DFT results

According to B3LYP-D4/C-PCM with no outer waters, aqueous [Ga(HO2)2(H2O)4]⁺ (octahedral, singlet, ligand bound by 2 O, protonated at O ×2; ligand, in any protonation state: peroxide) has a bond length from Ga to the ligand's O of 1.916 Å, a shortest bond length from Ga to water of 2.064 Å and a longest bond length from Ga to water of 2.076 Å.
At the B3LYP-D4/C-PCM with no outer waters level, aqueous [Ga(HCO3)(OH)(H2O)4]⁺ (octahedral, singlet, ligand bound by 1 O, protonated at O; ligand, in any protonation state: carbonate) shows a bond length from Ga to the ligand's O of 1.977 Å, a bond length from Ga to hydroxide of 1.859 Å, a shortest bond length from Ga to water of 2.022 Å and a longest bond length from Ga to water of 2.079 Å.